[r²SCAN+rVV10] LaSi (Pnma), on the lattice of ZrSi: average DOS within approximately ±0.2 eV of the Fermi level = 0.658 states/eV per atom
[r²SCAN] LaMg2Ag4 (I4/mmm) (remark: doubtful): average DOS within approximately ±0.2 eV of the Fermi level = 0.536 states/eV per atom
[HISS] LaZnIn2 (P4/mmm): average DOS within approximately ±0.2 eV of the Fermi level = 0.286 states/eV per atom, ⟨vF⟩ = 8.932 10⁵ m/s
[LDA] orthorhombic Sc₃As₂S (Immm): average DOS within approximately ±0.2 eV of the Fermi level = 0.288 states/eV per atom
[WC] tetragonal Pt₄Cu (I4/mmm): average DOS within approximately ±0.2 eV of the Fermi level = 1.507 states/eV per atom
[rVV10] trigonal V₂TiS₅Te (P3m1): average DOS within approximately ±0.2 eV of the Fermi level = 0.569 states/eV per atom, degree of spin polarisation around EF = -35.34 %, G_Hill = 20.55 GPa, E_Hill = 53.61 GPa, elastic constant C11 = 139.0 GPa, elastic constant C12 = 48.54 GPa
[r²SCAN+SOC] tetragonal HfAu₄Zn₃ (P4/mmm): average DOS within approximately ±0.2 eV of the Fermi level = 0.402 states/eV per atom
[AM05] tetragonal Co₅Al₄Pb (P4/mmm): average DOS within approximately ±0.2 eV of the Fermi level = 0.556 states/eV per atom
[mBEEF] TiNi2P2 (P-3m1) (remark: doubtful: the average over energy may be far from the value at the Fermi level itself, and can even change the other way): average DOS within approximately ±0.2 eV of the Fermi level = 0.767 states/eV per atom
[HSE06] MoV2S6 (R-3), +2.4% uniaxial strain along [11-20], other dimensions held: average DOS within approximately ±0.2 eV of the Fermi level = 0.474 states/eV per atom
[HSE06] cubic Ba₂ScSnO₆ (Fm3̄m): average DOS within approximately ±0.2 eV of the Fermi level = 0.622 states/eV per atom
[r²SCAN] ZrNbV4 (F-43m): average DOS within approximately ±0.2 eV of the Fermi level = 1.789 states/eV per atom, unscreened plasma energy averaged over polarisation directions = 3.676 eV, ⟨ρλ⟩ (orientational average) = 8.160 10⁻¹⁶ Ω m²
[r²SCAN] Ge3Pb3C2 (Cm): average DOS within approximately ±0.2 eV of the Fermi level = 0.266 states/eV per atom
[LDA] cubic TiNiCuIn (F4̄3m): average DOS within approximately ±0.2 eV of the Fermi level = 0.488 states/eV per atom, ⟨vF⟩ = 3.260 10⁵ m/s
[SCAN+rVV10] TaPd2 (Immm), -2.25% biaxial strain in the (100) plane, other dimensions held: average DOS within approximately ±0.2 eV of the Fermi level = 0.516 states/eV per atom, ⟨vF⟩ = 5.634 10⁵ m/s, total energy per atom referenced to zero strain = 28.66 meV/atom, average in-plane stress (σxx + σyy)/2 (tensile > 0) = -14.12 GPa
[HSE12s+SOC] tetragonal YCuNiP₂ (I4̄m2): average DOS within approximately ±0.2 eV of the Fermi level = 0.204 states/eV per atom
[r²SCAN+SOC] orthorhombic NbMo₂C (Cmcm), on the lattice of NbV2C: average DOS within approximately ±0.2 eV of the Fermi level = 0.508 states/eV per atom
[r²SCAN-L] orthorhombic TaPt₂ (Immm), at 3 GPa: average DOS within approximately ±0.2 eV of the Fermi level = 0.544 states/eV per atom, ⟨vF⟩ = 5.855 10⁵ m/s
[OFR2] C15b Laves phase MgCu₄Sn: average DOS within approximately ±0.2 eV of the Fermi level = 0.149 states/eV per atom
[MS-PBEl] trigonal Zr₂Nb₂VN₅ (P3m1), on the lattice of Ta2Nb2VN5: average DOS within approximately ±0.2 eV of the Fermi level = 0.333 states/eV per atom
[vdW-DF-cx] hexagonal Sb2Te (P-3m1): average DOS within approximately ±0.2 eV of the Fermi level = 0.077 states/eV per atom
[LDA] YTiN2 (R-3m): average DOS within approximately ±0.2 eV of the Fermi level = 0.308 states/eV per atom, ⟨vF⟩ = 6.107 10⁵ m/s
[LDA] monoclinic Ta₂WNbC₂ (Pm): average DOS within approximately ±0.2 eV of the Fermi level = 0.364 states/eV per atom
[HSE06] Ag2Sb (Fm-3m): average DOS within approximately ±0.2 eV of the Fermi level = 0.351 states/eV per atom, ⟨vF⟩ = 10.11 10⁵ m/s